First-principles data

According to DFT-r2SCAN, interstitial O in non-crystalline Ga-Zn oxide of metal ratio Ga:Zn = 2:1 (site where it relaxes to a peroxide ion in the 0 charge state, with one O coordinated to Ga at 2.04 and 2.21 Å and the other to Zn at 1.94 Å and Ga at 2.03 Å) (remark: a learned potential made the glass; not checked against measurements, and a related check on crystals missed; the RPA puts such levels lower in energy; one site in one model) has an E_CBM - E(0/2-) of 1.48 eV. According to r2SCAN on r2SCAN+rVV10 geometries, a C atom (bonded to H, 2 C and Co, and to Ti of the surface; C-C 1.43 Å, C-Co 2.16 Å, C-surface Ti 2.33 Å) of intact adsorbed CoCp2 on bare C54-TiSi2(001) (coverage 0.64 per nm²) (remark: the thin slab distorts; the surface is metastable, as it has a lower form; partly dissociated, with a bond stretched by over 18%) has a ground-state Bader charge of C of -0.22 e, a Bader charge on C in the core-hole state, including the charge of the hole of -1.27 e and a Bader electron gain ΔN of the adsorbate in response to core ionization (overestimates the transferred charge) of 0.75. At the HISS level, defect complex of Sn_Ga and H near the interface of amorphous Al2O3 on amorphous InGaZnO4 (in the amorphous InGaZnO4, 0.6 Å away from interface 1) (remark: one site in one model; not checked against measurements) shows a DFT reaction energy of passivation against H2 molecules, EF at mid-gap in amorphous InGaZnO4 (negative values exothermic) of -2.04 eV. According to r2SCAN with HSE06 band edges, interstitial Fe in B4C (Cm) (remark: a lower state may be missing) has an E_ZPL (electron capture, initial charge +1) of 1.97 eV, a structural relaxation energy after a defect of charge +1 captures an electron of 0.32 eV, a mean phonon energy Eph for capture of an electron by the +1 charge state of 68 meV, a lower bound to the Huang-Rhys S factor for electron capture at a centre in charge state +1 of 4.7, a classical activation energy for non-radiative electron capture by a centre of charge +1 of 2.15 eV and a FWHM at 300 K of the luminescence from electron capture by a centre of charge +1 of 0.37 eV. At the DFT-HSE06 level, a Ge atom (bonded to 4 O at 1.73 to 1.75 Å; 1.2 Å into the amorphous GeO2 from the interface) in a stack of Ge(110)–GeO2 interface (remark: one small model of the interface) shows a ground-state IAO charge of Ge of 1.61 e. At the r2SCAN on RPBE geometries level, Hf at an Co lattice site, (0001)⟨11-20⟩ edge dislocation, in Co (P6_3/mmc) (Burgers vector b = 1/3⟨11-20⟩, dislocation line ∥ ⟨1-100⟩, glide plane (0001), defect spacing along the line 8.7 Å) (remark: this method missed its lab check in other metals; this method wrongly puts fcc cobalt below hcp) shows a segregation energy to the dislocation, sign chosen so that positive means attraction of 0.64 eV. According to rev-vdW-DF2, Si substituting for one Rh atom in the first layer of the Rh(100) surface (remark: this method missed its lab check on pure metals) has a substitutional energy of Si at the Rh site (μ_Si and μ_Rh from the pure solids) of -1.78 eV and a segregation energy ΔE_seg referenced to a like site 3.7 Å beneath the surface (negative values favour this site) of -0.69 eV. According to transition-state theory on optB88-vdW//r2SCAN+rVV10, tetrakis(tert-butoxo)hafnium adsorbed on a full inhibitor layer of butanal (bound by butanal → C4H7O* + ½ H2; 3.8 per nm²) on bare Ru(0001) (1.57 nm² cell) (remark: not checked against measurements; with estimated vibrations) has an Arrhenius activation energy of molecular desorption at 250 °C of 1.27 eV, a log10 of the rate constant for non-dissociative desorption in s⁻¹ at 150 °C of 5.7, a log10 of the rate constant for non-dissociative desorption in s⁻¹ at 250 °C of 8.6 and a log10 of the rate constant for non-dissociative desorption in s⁻¹ at 350 °C of 10.5. According to ωB97M-V//r2SCAN+rVV10, the reaction EtOH → OEt* + H* (by O-H scission, opening one of the surface's Si-O bonds; EtOH = ethanol) on OH-terminated amorphous SiO2 (4.1 OH nm⁻²) (1.45 nm² periodic slab model) (remark: not checked against measurements; one patch of a glass that a learned potential made; the slab has a lower form) has a ΔEr for forming the adsorbed products from the non-interacting reactants of -0.81 eV. At the rev-vdW-DF2 level, SiCl2N(CH3)2* on Ni/Si-terminated NiSi(111) shows a net adsorbate charge (Bader partitioning of the electron density) of -0.26 e, a work function shift on adsorption at 1 adsorbate per 1.16 nm² of -0.42 eV and a highest adsorbate normal-mode frequency (harmonic approximation) of 3053 cm-1. According to CCSD(T)//ωB97X-D3(BJ), the gas-phase dissociative electron attachment e⁻ + phenol → OPh⁻ + H (remark: not checked against measurements) has a thermochemical threshold Eth(0 K) of 1.45 eV. At the rev-vdW-DF2 level, the reaction Ni(acac)* → Ni(CH3C(O)CHC(CH2)O)* + H* on Si-terminated NiSi2(111) (acac: acetylacetonate) (remark: this method missed its lab check; the barrier may be far too high, as the path may not begin at the reactant's lowest pose) shows an Ea from the adsorbed reactant of 1.27 eV.